Computed values

| compound | symmetry | case | functional | mean density of states in a window of roughly ±0.2 eV centred on E_F [states/eV per atom] |
|---|---|---|---|---|
| InAuAs2 (indium gold arsenide) | C2/m, No. 12 | (010) surface, 7.4 Å film | rMS-RPBEl | 0.424 |